DFT results

Formula; Case; Method; Single-atom spring constant k_max along the stiffest direction with all other atoms clamped [eV/Å²]; on-site force constant along the intermediate principal axis (all other atoms fixed) [eV/Å²]; on-site force constant along the softest direction (all other atoms fixed) [eV/Å²]
cubic diamond (C); (Al_C–O_C) defect complex, charge -2, C1 symmetry, atom: the defect's O, with 1 C and 1 Al as neighbours; r2SCAN; 85.2; 25.1; 9.59
h-BN; (Mg_B–N_B) defect complex, at the measured lattice, charge 0, C1 symmetry, atom: the defect's N, with 3 N as neighbours; r2SCAN; 61.4; 48.6; 4.95